Computed values

r2SCAN+D4 predicts that a S atom occupying a P lattice site in As3Ga4P (space group #115) (1 in 4) has a substitution energy of 0.54 eV.

PBEsol gives Pt17AuAg9 (space group I4mm) a density of states within about 0.4 eV of the Fermi level of 0.989 states/eV per atom.

B3LYP gives Cs2InBr5 (space group P4/mmm) a theoretical band gap of 3.23 eV.

DD-PBE0 gives a neutral vacant Na site in cesium potassium sodium telluride CsKNa2Te2 (space group #99) (24-atom cell) (remark: doubtful) a net spin moment of the cell of 1 μB.

PBEsol gives the hafnium vanadium phosphide HfV6P4 (space group #187) a density of states within about 0.4 eV of the Fermi level of 0.847 states/eV per atom.

r2SCAN gives intermetallic HfPtPd2 (space group #63) a lattice constant a of 5.613 Å, a lattice constant b of 9.798 Å, a lattice constant c of 4.626 Å, a density of 15.31 g/cm³, a mean distance to the nearest neighbour of 2.789 Å and a shortest distance between two atoms of 2.782 Å.

MACE-MPA-0 (machine-learned potential) predicts that intermetallic V9W (space group #11) has a lowest optical phonon at the zone centre (negative if imaginary) of 93.84 cm⁻¹.

PBEsol gives a neutral vacant Zn site (next to 1 Ir, 1 La and 12 Zn) in intermetallic LaIrZn11 (space group #2) (26-atom cell) a density of states within about 0.4 eV of the Fermi level of 0.383 states/eV per atom.

LDA (VWN) gives a 2D sheet of ClSbSe (space group #166) (1 layer) a theoretical smallest direct gap of 1.637 eV.

HSE03 gives a (110) slab of hafnium zirconium niobium nitride Hf2Zr2NbN5 (space group #107) (6.7 Å film) a theoretical band gap of 0.00 eV.

PET-OMat-S+D3(BJ) (machine-learned potential) predicts that a Bi atom occupying a Cd lattice site (site 2 of 2) in cadmium mercury telluride Cd3HgTe4 (space group #121) (1 in 15) has a substitution energy of 1.27 eV.

HSE06 predicts that Cu4Se5Si2Te (space group #1) has a formation energy of -0.38 eV/atom.